Compound; Space group; Case; Method; Result
W2GeC; P63/mmc, No. 194; on the lattice of Nb2GeC; HSE06; electronic DOS in a window of about ±0.2 eV centered on the Fermi energy 0.415 states/eV per atom
HfNb2C2; R-3m, No. 166; -; r²SCAN; "electronic DOS in a window of about ±0.2 eV centered on the Fermi energy 0.245 states/eV per atom; unscreened plasma energy averaged over polarisation directions 3.796 eV; ab-plane unscreened plasma frequency 3.923 eV; ω_p ∥ c 3.526 eV; ρ × λ (directional average) 20.68 10⁻¹⁶ Ω m²; ρ_0λ within the basal plane 19.44 10⁻¹⁶ Ω m²"